First-principles data

r²SCAN predicts that In2Si2O7 (C2/m) has a modulus of rigidity of 69 GPa and a Young's modulus (Y) of 182 GPa.
r2SCAN+rVV10 predicts that CaCTeO5 (Pbca) has a modulus of rigidity of 34 GPa and a Young's modulus (Y) of 88 GPa.
r2SCAN+rVV10 gives Pb4Sn11TaTe16 (Cm) a modulus of rigidity of 21 GPa and a Young's modulus (Y) of 52 GPa.
r2SCAN+rVV10 predicts that CsNaSe (P4/nmm) has a modulus of rigidity of 10 GPa and a Young's modulus (Y) of 26 GPa.
r²SCAN gives Co2TiGe (Fm-3m) a modulus of rigidity of 99 GPa and a Young's modulus (Y) of 255 GPa.
r²SCAN predicts that Cu3SiSe4 (I-42m) has a modulus of rigidity of 26 GPa and a Young's modulus (Y) of 71 GPa.
r²SCAN predicts that HfRuGa (P-62m) has a modulus of rigidity of 106 GPa and a Young's modulus (Y) of 268 GPa.
r²SCAN predicts that BaMg3In9 (C2/m) has a modulus of rigidity of 10 GPa and a Young's modulus (Y) of 27 GPa.